First-principles data

At the r2SCAN+D4 level, HfOS (hafnium oxysulfide) (No. 198) shows a heat of formation of -2.8 eV per atom.